an Ag2GaAlO4(10-11) slab in #164 (terminated by half a plane of Ga over O, from the bulk band edges) was studied in r2SCAN, where its E_vac − E_CBM equals 3.58 eV.
Within HSE06, the (01-12) surface of huntite-type YGa3(BO3)4 in R32 (ending in O over GaBO (out of YGaB2O2), O and O, from the bulk band edges) is found to have an E_vac − E_CBM of 1.78 eV.